First-principles data

| formula | case | method | remark | O 1s binding energy relative to the average for oxygen in the defect-free film [eV] |
|---|---|---|---|---|
| amorphous InGaZnO₄ | O atom (of a hydroxyl; neighbours Zn at 1.94 Å (which has 4 O), Ga at 1.94 Å (5 O); H at 0.994 Å; 0.99 Å from the defect) at interstitial H (charge -1; as a hydroxyl; nearest metals Zn at 2.4 Å, Ga at 2.5 Å, Ga at 2.7 Å, Zn at 2.9 Å and Zn at 2.9 Å) | HSE06 ΔSCF on r2SCAN geometries | a learned potential made the glass; it may ionize in a larger cell; metals trap two of the electrons, and in HSE06 such forms are almost never as stable as charge +1; without the cell's charged background, about 0.2 eV higher per unit of positive charge | 1.00 |